Formula & Symmetry & Functional & Formation energy per atom [eV per atom] \\
\hline
Y2BeAlBO7 & P2_1, No. 4 & DFT (r2SCAN) & -3.42 \\